Calculated properties

r2SCAN+U+rVV10 run on Fe₂PdBr₈ (C2/m) finished: average partial charge on iron by Bader partitioning = 1.40 e, average partial charge on palladium by Bader partitioning = 0.51 e, average partial charge on bromine by Bader partitioning = -0.41 e
r2SCAN+rVV10 run on RaCaMgBi₂ (Cmc2₁) finished: average partial charge on radium by Bader partitioning = 1.32 e, average partial charge on calcium by Bader partitioning = 1.38 e, average partial charge on magnesium by Bader partitioning = 1.46 e, average partial charge on bismuth by Bader partitioning = -2.08 e